Simulation summary

## 2H-cadmium iodide (space group P-3m1)
r²SCAN+D4 results
effective mass of electrons: 0.57 m_e

## VBiSr2O6 (space group Cmc21)
r2SCAN meta-GGA results
effective mass of electrons: 13.25 m_e

## SnBa2GeO6 (space group Fm-3m)
r2SCAN meta-GGA results
effective mass of electrons: 0.16 m_e

## phosphorus mononitride (PN) (space group Pnma)
r2SCAN meta-GGA results
effective mass of electrons: 0.76 m_e

## spinel Sn3N4 (space group Fd-3m)
r2SCAN meta-GGA results
effective mass of electrons: 0.12 m_e

## ZnBa2TeO6 (space group Fm-3m)
r2SCAN meta-GGA results
effective mass of electrons: 0.25 m_e

## Ba2ScSbO6 (space group Fm-3m)
r2SCAN meta-GGA results
effective mass of electrons: 0.60 m_e

## Sr3Sc2O5I2 (space group I4/mmm)
r²SCAN+rVV10 results
effective mass of electrons: 0.85 m_e